Calculated properties

TiP2O6S (Fdd2, No. 43) by r²SCAN+rVV10 → formation energy per atom -2.32 eV/atom
CsY4BiTe4 (R-3m, No. 166) by phonons alone in r²SCAN, at 300 K → electron mean free path λ at 300 K (r2SCAN) 5.1 nm
TbFe4As3 (C2/m) by r²SCAN (remark: 4f moments left out) → maximum local magnetic moment 3.11 μ_B, spontaneous magnetization 0.00 T, absolute value of the spin polarization at EF 0.00 %, energy change from FM to the most stable non-FM ordering -10 meV per magnetic atom
iron diboride (FeB2) (Pmmn, No. 59) by phonons alone in r²SCAN, at 300 K → electron mean free path λ at 300 K (r2SCAN) 7.2 nm
KHI2 (P21/m, No. 11) by r²SCANh → calculated lowest direct bandgap 4.56 eV, calculated energy gap including spin-orbit interaction 4.39 eV, mass density 3.09 g/cc, signed distance to the hull of all other phases (positive above) 31 meV per atom
HgBeTe2 (I-42d) by r²SCAN+rVV10 → atomic volume 27.8 Å3/atom
HgZnGeTe4 (I-4, No. 82), temperature: 300 by derived from AMSET without the carriers' screening of phonons (r²SCAN's bands fitted to HSE06's, with spin-orbit coupling), and from the phonons' Boltzmann equation (r²SCAN+rVV10) → peak n-type ZT at 600 K with the lattice thermal conductivity scaled from 300 K 0.63
Sm11Ni4In9 (Cmmm, No. 65) by r²SCAN+rVV10 → compression modulus 69 GPa
SnGe2Si (I-42d), (114) surface by r²SCAN (remark: may be polar) → surface energy γ 1.05 J/m²
TeSe2 (R-3m, No. 166) by r²SCAN+rVV10 → mass density 5.64 g/cc, signed distance to the hull of all other phases (positive above) 19 meV per atom, crystal binding energy relative to isolated atoms 2.63 eV/atom
Mg6Zn2NiO9 (P-3m1) by HSE → calculated lowest direct bandgap 4.01 eV
ScNbN (P4/mmm) by GGA-PBEsol → compression modulus 188 GPa